Simulation summary

* N3 Nb4 (I4/mmm), V impurity, element-rich limits at μ$_{i}$ = μ$_{i}$(pure element) or where a vacancy formation energy reaches zero, other compounds neglected: r²SCAN (remark: this method missed its lab check) activation energy for Nb-vacancy-mediated diffusion at equilibrium under Nb-rich conditions, referenced to the most stable site 4.95 eV, equilibrium activation energy Q for diffusion via Nb vacancies in the N-rich limit, measured from its lowest-energy site 3.32 eV
* Sb at an Ti site in a-Ti$_{47}$N$_{33}$O$_{20}$, unweighted average over sites: r²SCAN (remark: not checked against measurements; a learned potential made the glass) substitution energy with bulk Sb and bulk Ti as reference states 5.98 eV
* zinc-blende AlAs (F-43m), O on As's site next to a vacancy of Al, charge 0, C3v symmetry: HSE06 at r2SCAN's lattice (remark: the ground state's spin is unsure) average O–Al bond length (3 bonds of the defect O, 64-site supercell, single k-point) 1.919 Å
* aqueous oxidation of the Si(OH)-Si back bond at a corner site of an H-capped Si10 cluster modelling silicon (111), by H$_{2}$O$_{2}$ with HF, 3 extra waters included explicitly, relative to the preassociated etchant at 1 M, multistep oxidation path: ωB97M-V/SMD//B3LYP-D4 (remark: this method missed its lab check) maximum Gibbs energy rise from the reactants or any minimum to a later transition state at 25 °C 103.3 kJ mol⁻¹, common logarithm of the transition-state theory (TST) rate per bond per second with 1 molar pre-associated etchant at 25 °C -5.3
* baddeleyite-type hafnia, complex of a niobium atom occupying a hafnium lattice site and an indium atom occupying a hafnium lattice site, M$_{tot}$ = 1 μ_B at q = +1, M$_{tot}$ = 0 μ_B at q = 0: DD-r2SCAN + one-dimensional multiphonon theory with HSE06 coupling (remark: the host also self-traps holes; from an extrapolated curve; near or past the s-wave limit, so it only shows fast capture; such values missed their lab check badly, and real capture can be far faster) hole capture cross section by direct multiphonon emission at room temperature for the defect in charge state 0 5.7e-14 cm²
* Zn$_{2}$SnO$_{4}$ (P$_{4122}$) with substitutional Ce_Sn on 6.25% of Sn sites, 7.7×10²⁰ /cm³, neutral dopants in a periodic supercell, undoped r2SCAN lattice parameters, without SOC: TASK on r2SCAN geometries (remark: not checked against measurements) relative conduction band velocity at E$_{F}$ assuming one electron per dopant (doped over undoped, with the dopant-array band-folding correction) 0.99, unfolded conduction band (CB) weight at the Fermi level for an electron density equal to the dopant density 91 %, fraction of conduction-band weight on cerium at the level one electron per dopant would fill to 2.2 %, conduction-band character from the original atom on the dopant site before substitution, at the one-electron-per-dopant Fermi level 1.5 %
* H-covered AlN(0001) with a 2×2 N-adatom reconstruction, reaction GaCl3(g) + H* → GaCl2* + HCl(g) (exchange with a surface group; the molecule's Cl atom bonds to the surface group's H atom, and the rest of the molecule stays on the surface) at a surface N adatom, 1.00 nm² surface cell: HSE06-D3(BJ)//r2SCAN+rVV10 (remark: not checked against measurements) E$_{ads}$ before reaction (negative = bound) -2.03 eV, energy change on going from the separated reactants to the separated products 0.02 eV
* baddeleyite (zirconium dioxide), complex of a nitrogen atom occupying an oxygen lattice site and a nitrogen atom occupying an oxygen lattice site, charge +2, spin 1, on the O site with 3 Zr at a mean 2.09 Å and the O site with 3 Zr at a mean 2.09 Å, about C1 symmetry, nucleus: N with 1 N at 1.26 Å and 2 Zr at 2.23 to 2.28 Å, part of the defect and with the most spin: r2SCAN on HSE06 geometries (remark: the ground state is unsure) Voronoi spin population of the atom 0.821 electrons
* clean mixed-dimer InP(001)-(2×4) surface, neutral O atom on P's site, 2.77 nm² surface cell: HSE06-D3(BJ)//r2SCAN+rVV10 (remark: r2SCAN+rVV10 missed its lab check) segregation energy from the seventh atomic layer to the third atomic layer (negative if favourable) -0.77 eV, energy of segregation from the seventh to the fifth atomic layer, negative when favourable -0.24 eV
* α-quartz silicon dioxide, complex of copper at an interstitial site and a germanium atom occupying a silicon lattice site, charge 0, spin 1/2, about C1 symmetry, nucleus: O with 1 Si at 1.61 Å, 1 Cu at 1.93 Å and 1 Ge at 2.09 Å, 1.93 Å from the atom with the most spin: DD-PBE0 on HSE06 geometries (remark: this charge is never the stable one) ¹⁷O Fermi contact term -191 MHz, anisotropic part b of the ¹⁷O hyperfine interaction (A∥ = a$_{iso}$ + 2b) -31.6 MHz, ¹⁷O quadrupole coupling constant -3.16 MHz, Voronoi spin population of the atom 0.191 electrons
* Si$_{0.5}$Ge$_{0.5}$(100)-(2×1) surface, each dimer atom capped by one Cl, etch step (*Si)GeCl3 + Cl(g) → *Si• + GeCl4(g) (Cl• breaking the last Ge-Si back bond, from the Ge side; once the site has reacted with 2 Cl2), initial Ge site coordination: 3 Cl at 2.17/2.17/2.17 Å + 1 Si at 2.52 Å, A$_{cell}$ = 1.22 nm²: transition-state theory on HSE06-D3(BJ)//r2SCAN+rVV10 with a ωB97M-V cluster correction (remark: r2SCAN+rVV10 missed its lab check on barriers; includes the strain of a crowded layer; one random arrangement of the alloy; semilocal DFT tends to lower or remove radicals' barriers; without the halogen atom's spin-orbit coupling) log10 of the reaction rate per free site (s⁻¹) from the gas at 1 Torr and 25 °C -1.9, log10 of the reaction rate per free site (s⁻¹) from the gas at 1 Torr and 250 °C 0.7, log10 of the reaction rate per free site (s⁻¹) from the gas at 1 Torr and 600 °C 2.1
* amorphous In-Zn-O with In:Zn = 2:1, O atom (bonded to 3 In and 1 Zn at 2.10 to 2.27 Å), defect-free quenched configuration #5: r2SCAN with semicore states (remark: such values missed their lab check; a learned potential made the glass) ¹⁷O quadrupole coupling constant (C_Q) 2.64 MHz
* reaction of the OH⁻ anion with Si(OH)$_{3}$–N(CH$_{3}$)SiH$_{3}$ (model compound for SiCN) that cleaves the Si–N linkage in water, 3 additional explicit water molecules, 1 M etchant, associative mechanism: ωB97M-V/SMD//B3LYP-D4 (remark: this method missed its lab check; the change with temperature is unreliable; ωB97M-V's Si-N barriers are far below those from measured etch rates) maximum Gibbs energy rise from the reactants or any minimum to a later transition state at 80 °C 59.6 kJ mol⁻¹, log10 of the pseudo-first-order Eyring rate constant per bond in s⁻¹ at 80 °C and 1 mol/L etchant 4.0
* c-silicon, complex of nitrogen at an interstitial site and a germanium substitutional, N↑ − N↓ equivalent to 1 μB at q = 0 and 0 μB at q = -1, higher-lying local minimum at q = -1: r²SCAN (remark: one charge would lose its carrier to a band; such energies were too low in their lab check) vertical excitation energy from the defect level to the CBM, initial charge state -1 0.16 eV, vertical transition energy for radiative hole capture, initial charge state -1 0.62 eV
* hydroxylated β-Ga2O3(010), with 5.8 terminal OH and 5.8 bridging OH per nm², reaction O-H* + Ti(NMe2)4 → O-Ti(NMe2)3* + HNMe2 (first ligand exchange), 1.37 nm² cell: r2SCAN+rVV10 d(H–N) at the TS (bond formed) 1.41 Å, d(Ti–O) at the TS (bond formed) 2.24 Å, d(O–H) at the TS (bond cleaved) 1.12 Å, d(Ti–N) at the TS (bond cleaved) 2.09 Å, lower limit of the transition-state imaginary frequency 517 cm^-1
* pristine Mo(110) after an uptake of 3.6 N atoms nm⁻², recoil ejection of Mo from the surface, kick along the outward normal to Mo, 10 Mo-Mo and 1 Mo-N bonds to the surface, 1.08 Å below the highest atom, 0.84 nm² cell at 0 K, one trajectory at 11.49 eV recoil: r2SCAN molecular dynamics potential energy gain after 10.65 fs 1.08 eV, potential energy gain after 22.99 fs 2.28 eV, potential energy gain after 36.33 fs 3.85 eV, potential energy gain after 48.32 fs 4.68 eV, potential energy gain after 64.24 fs 5.65 eV, potential energy gain after 81.08 fs 7.04 eV
* amorphous In-Ga-O with In:Ga = 1:5, O atom (bonded to 2 Ga at 1.79 to 1.80 Å), defect-free quenched configuration #3: r2SCAN with semicore states (remark: such values missed their lab check; a learned potential made the glass) ¹⁷O quadrupole coupling constant (C_Q) -6.98 MHz
* β-Si$_{3}$N$_{4}$(0001) surface terminated with 6.0 NH$_{2}$ and 6.0 NH per nm², band of the N-H stretch of NH bonded to two Si (one mode per cell) at the reacting site before the step N-HfCl(NH2)2* + NH3 → N-Hf(NH2)3* + HCl (earlier: HfCl4 binds at N-H and loses Cl as HCl, then NH3 replaces the grafted group's Cl with NH2, releasing HCl (twice)), cell area 1.5 nm²: r2SCAN+rVV10 (remark: such values missed their lab check in r2SCAN+rVV10) band position (harmonic approximation) 3438 cm^-1, band position with Morse anharmonic correction 3269 cm^-1, harmonic wavenumber ν̃ of the deuterated analogue (D instead of H) 2512 cm^-1
* surface reaction BH$_{3}$* → BH$_{2}$* + H* over Rh(111) in the presence of 1.9 adsorbed acac groups per nm², 1.57 nm² cell, acac: acetylacetonate: harmonic transition-state theory on optB88-vdW//rev-vdW-DF2 (remark: the same calculation in rev-vdW-DF2 missed its lab check on clean surfaces' barriers; any barrier to entering the layer is left out) log10 of the reactive sticking probability at 300 °C, assuming no blocking by the layer 0.0
* P-for-Mo substitution at the commensurate tetragonal MoSi$_{2}$(110)/β-Si$_{3}$N$_{4}$(0001) interface, interfacial solute density of one atom per 0.53 nm², 3:1 surface cells in coincidence at 29.9°, Si$_{3}$N$_{4}$ side strained by 3.1% and 2.8%: r²SCAN (remark: not checked against measurements; an idealized interface, with no sites tried inside the Si3N4) min E$_{seg}$ vs. substitutional solute in bulk MoSi$_{2}$ (E$_{seg}$ < 0: segregation favored) -4.73 eV
* aqueous conversion of [Ca(C6H4O2)(OH)(H2O)5]⁻ (distorted dodecahedral, singlet, ligand bound by 2 phenolic O) to [Ca(C6H4O2)(OH)(H2O)5]⁻ (pentagonal bipyramidal, singlet, ligand bound by 1 phenolic O), ligand, in any protonation state: catecholate: ωB97M-V/SMD//B3LYP-D4 with no outer waters (remark: not checked against measurements) change in standard Gibbs free energy at 25 °C 1.6 kJ mol⁻¹
* hydroxylated cubic bixbyite In$_{2}$O$_{3}$(111) (3.4 bridging OH/nm²), surface In atom (bonded to 5 O, and to O of the adsorbate; 1.7 Å below the adsorbate-free surface's top heavy atom; one of 2 alike) beside reacted acetic acid (split into C2H3O2 (on In) and H (on O)), surface coverage 0.56 nm⁻²: HSE06 ΔSCF on r2SCAN+rVV10 geometries (remark: other products may be lower) In 3d5/2 core-level shift with respect to the substrate line 0.35 eV
* Al(111) (clean), band of the antisymmetric Si-C stretch of CH3 bonded to Si (one mode per cell) at the reacting site after the step SiMe3* → SiMe2* + Me* (earlier: SiMe3(NMe2) dissociates at its bond to NMe2), cell area 1.1 nm²: GGA-PBEsol (remark: the product may have lower forms) mean length of the bonds involved in the stretch 1.921 Å
* zinc-blende ZnS (F-43m), interstitial Mo: r2SCAN with HSE06 band edges (remark: a lower state may be missing; less sure for a partly filled d or f shell; an unsure finite-size correction; the host's gap may be too narrow) transition level ε(2+/3+) measured from the VBM 0.87 eV, transition level ε(2+/3+) measured down from the CBM 2.51 eV
* reaction Ru(C6H6)(chd)* → Ru(cyclo[CCHCHCHCHCH])(chd)* + H* on Ru(10-15), chd: 1,3-cyclohexadiene: harmonic transition-state theory on rev-vdW-DF2 (remark: this method missed its lab check on barriers; an adsorbate's ring lies on the surface, and has nearly left its metal) log₁₀ of the forward rate constant k$_{f}$ (s⁻¹) at 200 °C 11.7, log₁₀ of the forward rate constant k$_{f}$ (s⁻¹) at 300 °C 12.0, log₁₀ of the forward rate constant k$_{f}$ (s⁻¹) at 400 °C 12.2, lg(k$_{rev}$/s⁻¹) at 300 °C, site-normalised, unit coverages -6.0
* ordered Hf$_{0.5}$Zr$_{0.5}$O$_{2}$ (Pc), complex of a tantalum atom occupying a hafnium lattice site and a fluorine atom occupying an oxygen lattice site, atomically ordered alloy, global-minimum geometry for each charge state q: DD-r2SCAN (remark: the pair may not be bound; not checked against measurements) relaxation volume for q = +2, E$_{F}$ at the VBM -1.6 Å3, relaxation volume ΔV$_{rel}$ of the +2 charge state, Fermi energy at the conduction band edge 2.7 Å3, change in formation energy per unit tensile biaxial strain in the (001) plane for charge state +2 with the Fermi level at the valence band maximum 13 meV/%, formation energy strain slope, uniaxial tension ∥ [100], q = +2, E$_{F}$ − E$_{VBM}$ = 0 -53 meV/%
* Mo at the Cu(111)/TiN(111) coincidence interface with Ti-terminated TiN, substitutional on Cu (1.1 Å from the interface plane, one solute per 0.66 nm²), 4:3 commensurate cells, misorientation 30°, TiN strains -2.4% and -2.4%: r²SCAN (remark: not checked against measurements; an idealized interface, with no sites tried inside the TiN) segregation energy from substitutional solution in bulk copper (negative when the solute is bound) -0.69 eV
* unmodified copper (111), ordered monolayer of the carboxylic acid C8H8O2 (R-COOH → RCOO* + ½ H2, R = benzyl), surface density 5.21 molecules per nm², 2 in each cell: BEEF-vdW on rev-vdW-DF2 geometries (remark: this kind of calculation missed its lab check; such changes were mostly too negative) ΔWF upon coating -0.64 eV
* non-crystalline In–Ga–Zn oxide with [In]:[Ga]:[Zn] = 5:1:6, H atom (neighbours Zn at 1.66 Å (which has 3 O), In at 1.86 Å (5 O), Zn at 2.08 Å (3 O); nearest O at 2.43 and 2.50 Å) at an O vacancy holding two H (charge 0; as two H on metals; the missing O was bonded to 4 Zn; nearest metals Zn at 1.9 Å, Zn at 1.9 Å, Zn at 1.9 Å, Zn at 2.2 Å and Ga at 3.5 Å): HSE06 on r2SCAN geometries (remark: such values missed their lab check, which had only other elements; a learned potential made the glass) quadrupolar coupling C_Q(²H) 0.075 MHz, asymmetry η$_{Q}$ of the quadrupole coupling tensor 0.25
* tetragonal rutile stannic oxide, sulfur atom occupying an oxygen lattice site, N↑ − N↓ equivalent to 0 μB at q = +6 and 1 μB at q = +5, higher-lying local minimum at q = +5: HSE (remark: it has rearranged away from the named sites; one charge is never the lowest (negative U); the same atoms are lower as another defect; an unsure charge correction) transition level ε(5+/6+) measured from the VBM 1.82 eV, transition level ε(5+/6+) measured down from the CBM 1.04 eV
* rock salt ZnO with Na on 8.33% of the cation sites and In on 8.33% of the cation sites, stress-free, one quasi-random Zn40Na4In4O48 cell: r2SCAN+rVV10 (remark: not checked against measurements) a-axis length 4.307 Å
* single layer Sn$_{2}$SSe of SnS type (upper: Sn and S, lower: Sn and Se), optimized from a polar starting geometry: GGA-PBEsol (remark: not checked against measurements) lattice period along the armchair axis 4.225 Å, lattice parameter (zigzag) 4.135 Å, thickness between the outermost atomic planes 2.76 Å, polar metal displacement (armchair direction) 0.195 Å, 2D polarization (in-plane) 177 pC/m, electrostatic potential difference (top vacuum minus bottom vacuum) 0.037 V